hydrogenated amorphous silicon carbonitride (SiCN:H) with 39% H (modelled as Si36N22C28H54), reaction Si-C + HF → Si-F + H-C of one molecule with one Si-C bond, at one 1.85 Å bond picked as typical, with the attacked Si bonded to 1 H, 1 N and 2 C, and the leaving C to 1 H and 3 Si at angles of 106°, 110° and 116° to the bond, at the transition state by r2SCAN+rVV10 (remark: the glass is a bond-switching model) => attacked-Si Bader charge 2.89 e, net atomic charge of the leaving C from Bader analysis -1.96 e, Bader charge of the molecule-derived F -0.82 e, Bader effective charge of the H atom that undergoes transfer 0.38 e
OSG (SiCOH) with two methyl groups per three Si atoms (modeled as Si₂₇C₁₈O₄₅H₅₄), reaction Si-O + H2S → Si-SH + H-O of one molecule with one Si-O bond, at one 1.64 Å bond picked for a low product, with the attacked Si bonded to 3 O and 1 C, and the leaving O to 2 Si at an angle of 134° to the bond, with the molecule beside it, before it reacts by r2SCAN+rVV10 (remark: the glass is a bond-switching model) => attacked-Si Bader charge 3.16 e, net atomic charge of the leaving O from Bader analysis -1.64 e, Bader charge of the molecule-derived S 0.02 e, Bader effective charge of the H atom that undergoes transfer 0.00 e